[r2SCAN] Mg3In4Ga [I4/mmm]: elastic modulus c11 = 59.9 GPa, elastic modulus c12 = 42.9 GPa, elastic modulus c13 = 35.7 GPa, elastic modulus c33 = 74.8 GPa, elastic modulus c44 = 11.3 GPa, elastic modulus c66 = 15.8 GPa
[r2SCAN] ScPd4Au3 [I4/mmm]: elastic modulus c11 = 207 GPa, elastic modulus c12 = 120 GPa, elastic modulus c13 = 148 GPa, elastic modulus c33 = 196 GPa, elastic modulus c44 = 71.8 GPa, elastic modulus c66 = 51.0 GPa
[r2SCAN+rVV10] NaAuBr₄·2H₂O [Pnma]: elastic modulus c44 = 1.9 GPa, elastic modulus c55 = 12.2 GPa, elastic modulus c66 = 7.4 GPa
[r2SCAN] Ti2MoGa2 [P4/mbm] (remark: elastically unstable): elastic modulus c11 = 172 GPa, elastic modulus c12 = 225 GPa, elastic modulus c13 = 95.5 GPa, elastic modulus c33 = 227 GPa, elastic modulus c44 = 113 GPa, elastic modulus c66 = 101 GPa